First-principles data

r2SCAN+U predicts that Tl₃ZnMn₂F₉ (thallium zinc manganese fluoride) (P-3m1, trigonal) has an electron DOS mass mde of 1.1 mₑ, a CB effective density of states at 300 K of 3e+19 cm^-3, an energy difference from the first conduction band to the next with the same spin of 0.98 eV, a hole effective mass mh* of 21 mₑ, a hole density-of-states effective mass of 31 mₑ and a Nv at 300 K of 4.4e+21 cm^-3.